Computed values

At the r²SCAN+U level, the (001) surface of Mn2Te3O8 (C2/c) shows an energy change upon NH3 adsorption on a metal or metalloid ion of -0.65 eV.
According to r²SCAN+U, V2Al4O9(01-12) surface (#165) has an energy change upon NH3 adsorption on a metal or metalloid ion of -1.47 eV.
At the r2SCAN meta-GGA level, CdCu2O4(101) surface (#88) (on: cation) shows an energy change upon NH3 adsorption on a metal or metalloid ion of -1.35 eV.
According to r2SCAN meta-GGA, spinel nickel germanate(100) surface (remark: with the NH3 split) has an energy change upon NH3 adsorption on a metal or metalloid ion of -1.56 eV.
At the r²SCAN+U level, inverse trirutile WCr2O6(110) surface (remark: with the NH3 split) shows an energy change upon NH3 adsorption on a metal or metalloid ion of -2.13 eV.
According to r²SCAN+U, the (100) surface of GaV3O9 (C2/c) has an energy change upon NH3 adsorption on a metal or metalloid ion of -1.83 eV.
According to r²SCAN+U, WMn3O6(11-20) surface (#148) (remark: with the NH3 split) has an energy change upon NH3 adsorption on a metal or metalloid ion of -1.32 eV.
According to r²SCAN+U, Co3Cu3Te2O12(02-21) surface (#148) (on: cation) (remark: with the NH3 split) has an energy change upon NH3 adsorption on a metal or metalloid ion of -2.51 eV.
According to r²SCAN+U, the (100) surface of YMoO3 (Pnma) (on: cation) (remark: with the NH3 split) has an energy change upon NH3 adsorption on a metal or metalloid ion of -2.01 eV.
At the r²SCAN+U level, hexagonal InFeO3(10-10) surface shows an energy change upon NH3 adsorption on a metal or metalloid ion of -1.21 eV.
According to r²SCAN+U, orthorhombic VGdO3(121) surface has an energy change upon NH3 adsorption on a metal or metalloid ion of -1.34 eV.
According to r2SCAN meta-GGA, BiErSr2O6(111) surface (#14) (on: cation) (remark: with the NH3 split) has an energy change upon NH3 adsorption on a metal or metalloid ion of -1.38 eV.
According to r²SCAN+U, GeVO4(100) surface (#65) has an energy change upon NH3 adsorption on a metal or metalloid ion of -1.24 eV.
According to r2SCAN meta-GGA, the (01-12) facet of ScCrO3 (scandium chromite) (#148) (on: cation) has an energy change upon NH3 adsorption on a metal or metalloid ion of -1.29 eV.
At the r2SCAN meta-GGA level, the (100) facet of K2PbO3 (potassium plumbate) (#36) (on: cation) shows an energy change upon NH3 adsorption on a metal or metalloid ion of -0.65 eV.
At the r²SCAN+U level, V6BaO11(110) surface (#63) shows an energy change upon NH3 adsorption on a metal or metalloid ion of -1.37 eV.
According to r²SCAN+U, FeLaCaSbO6(11-2) surface (#1) (remark: with the NH3 split) has an energy change upon NH3 adsorption on a metal or metalloid ion of -1.80 eV.
At the r2SCAN meta-GGA level, CrInO3(11-20) surface (#148) (on: cation) shows an energy change upon NH3 adsorption on a metal or metalloid ion of -1.75 eV.
At the r2SCAN meta-GGA level, CaFe2O4-type Gd2BaO4(001) surface shows an energy change upon NH3 adsorption on a metal or metalloid ion of -0.86 eV.
At the r2SCAN meta-GGA level, the (001) surface of Zr2TiGeO8 (P2) shows an energy change upon NH3 adsorption on a metal or metalloid ion of -1.59 eV.
According to r2SCAN meta-GGA, the (11-1) surface of HfZr2SnO8 (P2) has an energy change upon NH3 adsorption on a metal or metalloid ion of -1.94 eV.
According to r2SCAN meta-GGA, HfCeO4(021) surface (#15) (on: cation) has an energy change upon NH3 adsorption on a metal or metalloid ion of -1.19 eV.
According to r2SCAN meta-GGA, the (211) facet of Ca2Al2O5 (dicalcium aluminate) (#46) (on: cation) (remark: with the NH3 split) has an energy change upon NH3 adsorption on a metal or metalloid ion of -2.77 eV.